Formula, Space group, Method, Calculated VBM–CBM gap [eV], measured
Cs2AgF4, Cmce, DFT-r2SCAN, 0.76, Cs2AgF4 (phase not stated): optical gap = 2.2 eV (optical absorption)